[DFT (r2SCAN)] ordered Hf₀.₅Ti₁.₅Al (space group P-3m1, No. 164), Ta dopant on a Hf site, on 1 of 6 sublattice sites: substitution energy = 0.13 eV
[BEEF-vdW] La₂AuZn₄Al₃ (space group P-4m2, No. 115), Sn dopant on an Al site (5-fold site), on 1 of 12 sublattice sites: density of states within about 0.4 eV of the Fermi level = 0.478 states/eV per atom
[WC] Ti₂Ru₃RhAl₂ (space group Pmm2, No. 25), W dopant on a Ru site (next to 2 Al, 2 Rh, 4 Ru and 6 Ti), on 1 of 12 sublattice sites (remark: doubtful: it includes the strain energy of another functional's geometry): substitution energy = 2.31 eV
[DFT (r2SCAN)] K₄Ta₃BiO₁₂ (space group Im-3m, No. 229), neutral O monovacancy (next to 1 Bi and 1 Ta), cell size N_atoms = 40: mean outward shift of the defect site's first shell of neighbours = -0.052 Å, largest shift of a host atom = 0.366 Å
[LDA (VWN)] Hf2GaAl3 (space group R-3m): density of states within about 0.4 eV of the Fermi level = 0.368 states/eV per atom
[DFT (r2SCAN)] hexagonal ZnTiO₃, vanadium dopant on a Zn site, with 12.5% vanadium: net spin moment of the cell = 3 μB, largest spin moment on one atom = 2.107 μB
[DFT-PBEsol] Cd₅ZnS₆ (space group R3, No. 146), neutral S monovacancy (site 1 of 4), 24-atom supercell, elemental reference states: formation energy = 2.45 eV
[optB88-vdW] NiV₂Se₆ (space group C2/m, No. 12), Hf dopant on a vanadium site, on 1 of 6 sublattice sites (remark: doubtful: it includes the strain energy of another functional's geometry): substitution energy = -1.30 eV
[DFT-PBEsol] MgNi₅Te₆ (space group P-31m, No. 162): elastic Debye temperature = 244.8 K
[WC] FeAl (space group Pm-3m), Ru substituting for Al, 1 in 16 (remark: doubtful): net spin moment of the cell = 10.24 μB
[rVV10] Ga2TeSe (space group C2/m), sheet, 3 layers: electron affinity = 4.63 eV
[vdW-DF2] GaSb (space group P4₂/mnm, No. 136), (0 0 1) face, thickness t = 4.3 Å: ionization energy = 5.42 eV; vs measured: GaSb (F-43m): ionisation energy 4.71 eV (photothreshold)
[DFT-PBEsol] Ir₃Co (space group Imm2, No. 44), (1 0 0) face, thickness t = 5.4 Å: work function = 4.98 eV
[DFT (r2SCAN)] TiNb (space group P4/mmm, No. 123): calculated band gap = 0.00 eV
[DFT (r2SCAN)] BaMgS₂O₈ (space group R-3, No. 148): formation energy = -2.33 eV per atom
[DFT (r2SCAN)] Zn6SeTe5 (space group Pm), neutral Zn-on-Te antisite (site 5 of 5), 24-atom cell: mean outward shift of the defect site's first shell of neighbours = -0.070 Å, largest shift of a host atom = 0.144 Å